Computed values

amorphous Al2O3 on amorphous InGaZn4O7, O vacancy with added N (charge -1; 2.1 Å into the amorphous InGaZn4O7 from the interface; nearest its centre are N at 0.0 Å, Zn at 1.9 Å and Zn at 1.9 Å) in a stack by PBEsol on HSE06 geometries (remark: atoms' shifts narrowly missed their lab check; one small model of the interface) => average initial-state O 1s BE shift due to the defect for 2 atoms 3.4 Å from its center -0.29 eV, O 1s ΔBE due to the defect (initial state, single atom, r = 3.5 Å from the defect centre) -0.30 eV, Al 2p ΔBE due to the defect (initial state, single atom, r = 3.6 Å from the defect centre) -0.18 eV, defect-induced initial-state O 1s binding-energy shift for one atom 3.6 Å from the defect center (lower-valued of 2 site types at that distance) -0.33 eV, initial-state O 1s BE shift due to the defect for the atom with the higher of 2 distinct values 3.6 Å from its center -0.24 eV
TiN(111)/Hf0.5Zr0.5O2 (orthorhombic)/TiN(111) + 5.6 O/nm², interstitial N (1.4 Å outside the electrode's outer plane that the polarization points away from; nearest its centre are N at 0.0 Å, Ti at 2.0 Å and Ti at 2.1 Å) in a stack by PBEsol on r²SCAN geometries (remark: atoms' shifts narrowly missed their lab check; one small model of the interface; the oxide has a head-to-head domain wall; includes a wider rearrangement of the stack; atoms move off their sites) => O 1s ΔBE due to the defect (initial state, single atom, r = 3.3 Å from the defect centre) -0.21 eV, O 1s ΔBE due to the defect (initial state, single atom, r = 3.4 Å from the defect centre) -0.39 eV
monoclinic ZrO2(010) between TiN(001) electrodes with 5.5 more O per nm², Al on Ti's site (1.0 Å outside the electrode's outer plane; nearest its centre are Al at 0.0 Å, O at 1.7 Å and O at 1.8 Å) in a stack by PBEsol on r²SCAN geometries (remark: atoms' shifts narrowly missed their lab check; one small model of the interface; atoms move off their sites) => O 1s ΔBE due to the defect (initial state, single atom, r = 1.7 Å from the defect centre) -0.31 eV, O 1s ΔBE due to the defect (initial state, single atom, r = 1.8 Å from the defect centre) 0.05 eV, average initial-state N 1s BE shift due to the defect for 2 atoms 1.9 Å from its center -0.38 eV, Ti 2p ΔBE due to the defect (initial state, single atom, r = 2.6 Å from the defect centre) -0.69 eV, O 1s ΔBE due to the defect (initial state, single atom, r = 2.8 Å from the defect centre) -0.07 eV, Zr 3d ΔBE due to the defect (initial state, single atom, r = 3.2 Å from the defect centre) 0.10 eV
amorphous Al2O3 on an amorphous InGa3Zn2O8 substrate, O vacancy (charge +2; 1.9 Å into the amorphous Al2O3 from the interface; nearest its centre are O at 2.0 Å, Al at 2.2 Å and Al at 2.3 Å) in a stack by PBEsol on HSE06 geometries (remark: atoms' shifts narrowly missed their lab check; one small model of the interface) => initial-state O 1s BE shift due to the defect for the atom with the higher of 2 distinct values 2.8 Å from its center 1.00 eV, defect-induced initial-state Al 2p binding-energy shift for one atom 2.8 Å from the defect center (lower-valued of 2 site types at that distance) 0.63 eV, initial-state Al 2p BE shift due to the defect for the atom with the higher of 2 distinct values 2.8 Å from its center 0.73 eV, initial-state O 1s BE shift due to the defect for the atom with the 3rd highest of 3 distinct values 2.9 Å from its center 0.73 eV, defect-induced O 1s BE shift without final-state effects (one atom 2.9 Å from the defect center, 2nd highest signed value of the 3 site types there) 0.83 eV, initial-state O 1s core-level shift (CLS) in binding energy due to the defect for a single atom at 2.9 Å from its centre (highest in value of 3 inequivalent sites there) 0.92 eV